DFT results

Q: What does r²SCAN+SOC give for the (100) MgMo2Si2 surface (P4/mbm) (slab thickness = 9.9 Å)?
A: The density of states within about 0.2 eV of the Fermi level is 0.704 states/eV per atom.

Q: What does MS-B86bl give for the (0001) MoPd2 surface (R-3m) (slab thickness = 13.5 Å)?
A: The density of states within about 0.2 eV of the Fermi level is 1.054 states/eV per atom.

Task: estimate the DFT (r2SCAN) result for the (110) W2Pt3Pd surface (Pmm2) (slab thickness = 4.5 Å).
Answer: density of states within about 0.2 eV of the Fermi level 0.765 states/eV per atom

Task: estimate the DFT (PBEsol) result for the (001) Fe6Pt5Ni surface (Immm) (slab thickness = 16.9 Å).
Answer: density of states within about 0.2 eV of the Fermi level 0.771 states/eV per atom, spin polarisation near the Fermi level -41.44 % and largest spin moment on one atom 3.110 μB

Task: estimate the HISS result for the (110) surface of Mg3HfNi4 (P4/mmm) (8.7 Å film).
Answer: density of states within about 0.2 eV of the Fermi level 0.377 states/eV per atom

Q: What does DFT (r2SCAN) give for the (100) Pd4AgSn surface (C2/m) (slab thickness = 4.2 Å) (remark: doubtful)?
A: The density of states within about 0.2 eV of the Fermi level is 0.655 states/eV per atom.

Task: estimate the MS1 result for NiAuAgIn2 (P3m1).
Answer: density of states within about 0.2 eV of the Fermi level 0.469 states/eV per atom

Q: What does HISS give for the (010) WMoGe2Si2 surface (Amm2) (slab thickness = 9.2 Å) (remark: doubtful)?
A: The density of states within about 0.2 eV of the Fermi level is 0.300 states/eV per atom.

Task: estimate the r²SCAN+D3(BJ)-ATM result for TiAl (Pmma).
Answer: density of states within about 0.2 eV of the Fermi level 0.988 states/eV per atom

Task: estimate the r²SCAN+SOC result for the (110) surface of Rh3Cu4 (I4/mmm) (9.4 Å film).
Answer: density of states within about 0.2 eV of the Fermi level 1.226 states/eV per atom

Task: estimate the vdW-DF3-opt2 result for the (010) BaPtBi3 surface (Pmn2_1) (slab thickness = 13.1 Å).
Answer: density of states within about 0.2 eV of the Fermi level 0.483 states/eV per atom

Task: estimate the hybrid DFT (HSE06) result for a (11-20) film of LaYCu2Si2 (about 8 Å thick (on the ordered crystal's own axes), with Au for the outermost Cu).
Answer: density of states within about 0.2 eV of the Fermi level 0.294 states/eV per atom

Q: What does SG4 give for the (11-20) Y2C electride surface (slab thickness = 8.9 Å)?
A: The density of states within about 0.2 eV of the Fermi level is 1.048 states/eV per atom.

Q: What does SCAN+rVV10 give for the (110) surface of CaAuGa (C2/m) (7.8 Å film)?
A: The density of states within about 0.2 eV of the Fermi level is 0.640 states/eV per atom.

Task: estimate the DFT-LDA result for MgSn2Sb2 (Cmc21) (remark: doubtful).
Answer: density of states within about 0.2 eV of the Fermi level 0.196 states/eV per atom

Q: What does HISS give for the (010) Pd4Au3 surface (Immm) (slab thickness = 9.9 Å)?
A: The density of states within about 0.2 eV of the Fermi level is 0.402 states/eV per atom.

Q: What does HSE12s give for a sheet of Sb3Se4 (R-3m) (thickness 1 layer)?
A: The density of states within about 0.2 eV of the Fermi level is 0.350 states/eV per atom.

Q: What does DFT (r2SCAN) give for the (100) LaPt2B2C surface (I4/mmm) (slab thickness = 3.8 Å)?
A: The density of states within about 0.2 eV of the Fermi level is 0.338 states/eV per atom.

Q: What does DFT (r2SCAN) give for the (0001) Rh7Pt2 surface (P-31m) (slab thickness = 13.2 Å)?
A: The density of states within about 0.2 eV of the Fermi level is 1.517 states/eV per atom.

Q: What does r²SCAN+rVV10 give for Ti2Rh3 (I4/mmm)?
A: The density of states within about 0.2 eV of the Fermi level is 0.686 states/eV per atom.

Task: estimate the DFT-LDA result for Cs2TaBr6 (P-3m1).
Answer: density of states within about 0.2 eV of the Fermi level 1.064 states/eV per atom

Q: What does DFT (PBEsol) give for the (001) Ti3SiC surface (Pnma) (slab thickness = 5.9 Å)?
A: The density of states within about 0.2 eV of the Fermi level is 1.065 states/eV per atom.

Q: What does HSE12s give for the (100) Ti5In surface (Cmmm) (slab thickness = 8.2 Å)?
A: The density of states within about 0.2 eV of the Fermi level is 0.985 states/eV per atom.

Q: What does DFT (PBEsol) give for a (11-20) film of YIr2O6 (~10 Å thick, indexed on the ordered crystal's axes) (remark: not the ground state)?
A: The density of states within about 0.2 eV of the Fermi level is 0.449 states/eV per atom and the largest spin moment on one atom is 0.000 μB.